DFT results

r2SCAN run on Zn₅CuPd₆ (Cmmm) finished: mean Bader basin volume (Pd) = 16.4 Å³, mean Bader basin volume (Cu) = 11.4 Å³, mean Bader basin volume (Zn) = 11.1 Å³
r2SCAN run on Np₃S₆H (Cmc2₁) finished: mean Bader basin volume (Np) = 19.7 Å³, mean Bader basin volume (H) = 6.6 Å³, mean Bader basin volume (S) = 27.6 Å³
r2SCAN run on Cm₃AsS₅Cl₂ (Cc) finished: mean Bader basin volume (Cm) = 19.2 Å³, mean Bader basin volume (As) = 17.4 Å³, mean Bader basin volume (S) = 25.5 Å³, mean Bader basin volume (Cl) = 27.4 Å³
r²SCAN+rVV10 run on C4H12AgNS5 (Cc) finished: mean Bader basin volume (Ag) = 21.0 Å³, mean Bader basin volume (C) = 9.3 Å³, mean Bader basin volume (N) = 7.3 Å³, mean Bader basin volume (H) = 6.0 Å³, mean Bader basin volume (S) = 27.0 Å³
r²SCAN+U run on SrFe2IrO6(O2) (P-1) finished: mean Bader basin volume (Sr) = 17.2 Å³, mean Bader basin volume (Fe) = 8.5 Å³, mean Bader basin volume (Ir) = 10.5 Å³, mean Bader basin volume (O) = 12.9 Å³
r²SCAN+rVV10 run on Rb2In2As3 (C2/m) finished: mean Bader basin volume (Rb) = 28.3 Å³, mean Bader basin volume (In) = 24.4 Å³, mean Bader basin volume (As) = 37.1 Å³
r²SCAN+rVV10 run on Pu₃NpK₄S₈ (R3̄m) finished: mean Bader basin volume (K) = 21.0 Å³, mean Bader basin volume (Np) = 21.2 Å³, mean Bader basin volume (Pu) = 20.9 Å³, mean Bader basin volume (S) = 32.7 Å³
r2SCAN run on Ba3Ag2Al7 (R-3m) finished: mean Bader basin volume (Ba) = 26.2 Å³, mean Bader basin volume (Ag) = 25.4 Å³, mean Bader basin volume (Al) = 22.1 Å³
r2SCAN run on Pt₂La₂O₇ (Fd3̄m) finished: mean Bader basin volume (La) = 17.4 Å³, mean Bader basin volume (Pt) = 13.4 Å³, mean Bader basin volume (O) = 12.1 Å³
r²SCAN+rVV10 run on Mo3Te2S4 (P3m1) finished: mean Bader basin volume (Mo) = 13.7 Å³, mean Bader basin volume (Te) = 28.3 Å³, mean Bader basin volume (S) = 22.7 Å³
r²SCAN+rVV10 run on C₁₂H₈Cl₂CoN₄ (Fdd2) finished: mean Bader basin volume (Co) = 9.9 Å³, mean Bader basin volume (C) = 10.3 Å³, mean Bader basin volume (N) = 17.4 Å³, mean Bader basin volume (H) = 5.9 Å³, mean Bader basin volume (Cl) = 28.6 Å³
r2SCAN run on RhCoV₆ (Pm3̄) finished: mean Bader basin volume (V) = 11.1 Å³, mean Bader basin volume (Co) = 16.4 Å³, mean Bader basin volume (Rh) = 20.1 Å³
r2SCAN run on Ba2RhAg (Amm2) finished: mean Bader basin volume (Ba) = 30.7 Å³, mean Bader basin volume (Rh) = 34.1 Å³, mean Bader basin volume (Ag) = 31.2 Å³
r2SCAN run on Pt₃Mg₂Sc (P4/mmm) finished: mean Bader basin volume (Sc) = 9.6 Å³, mean Bader basin volume (Mg) = 5.2 Å³, mean Bader basin volume (Pt) = 25.8 Å³
r²SCAN+rVV10 run on BiSr₂BaNa₃As₂ (Amm2) finished: mean Bader basin volume (Na) = 10.2 Å³, mean Bader basin volume (Ba) = 30.5 Å³, mean Bader basin volume (Sr) = 22.7 Å³, mean Bader basin volume (Bi) = 62.5 Å³, mean Bader basin volume (As) = 48.7 Å³
r2SCAN run on AlZn₃Sr₂Ge₄ (P4̄m2) finished: mean Bader basin volume (Sr) = 19.1 Å³, mean Bader basin volume (Zn) = 16.8 Å³, mean Bader basin volume (Al) = 11.4 Å³, mean Bader basin volume (Ge) = 26.5 Å³